According to GGA-PBEsol, SnGe (I-4m2) has a density of states N(E) averaged over approximately EF ± 0.2 eV of 0.116 states/eV per atom.